- amorphous InGaZnO4 with a low mass density of 5.53 g cm⁻³, In atom (bonded to 6 O; 3.80 Å from the defect) at an O vacancy (charge 0; the missing O was bonded to 3 In; nearest metals In at 1.8 Å, In at 2.3 Å, In at 2.3 Å, Ga at 3.6 Å and Zn at 3.6 Å): DFT-r2SCAN (remark: not checked against measurements; a learned potential made the glass; with the core hole its sign may differ) initial-state contribution to the In 1s binding energy shift from the average over In atoms in the defect-free film 0.04 eV, change in the atom's initial-state In 1s binding energy on introducing the defect 0.01 eV